Calculated properties

Crystal & Symmetry & Case & Method & Volume of the crystal at the calculated melting point, by ab initio dynamics [Å³ per atom] \\
\hline
ScZn11 & Pm-3m & temperature: melting, phases: both & ab initio molecular dynamics (r2SCAN, at a learned potential's melting point) & 15.93 \\
Y5Ni2 & C2/c & temperature: melting, phases: both & ab initio molecular dynamics (r2SCAN, at a learned potential's melting point) & 26.72 \\